At the RPBE level, B at the Σ3 (111)[1-10] symmetric tilt grain boundary in bcc W (1.44 solute atoms per nm²) (remark: the same calculation in r2SCAN missed its lab check) shows an energy change on moving the solute from its most stable bulk W site to the most stable segregation site (negative if bound) of -3.23 eV.